Calculated properties

Within PET-OMAD-S (machine-learned potential), a tungsten-on-hafnium substitution (8-fold site) in Hf5In3 [P6_3/mcm] (1 in 20) is found to have a substitutional energy of 1.02 eV.
Within DFT (PBEsol), the (100) facet of MgZn2O3 [Pmn2_1] (9.7 Å film) is found to have a γ_surf of 1.16 J m⁻².
Within HSE06 hybrid DFT, the (101) facet of NbAu2Zn3 [P4/mmm] (11.1 Å film) is found to have a theoretical bandgap energy of 0.00 eV.
Within r2SCAN meta-GGA, Ti2SnPtS8 [P3m1] is found to have a theoretical largest energy gap near the Fermi level of 0.374 eV and a theoretical electronic gap between occupied and empty levels of 0.374 eV.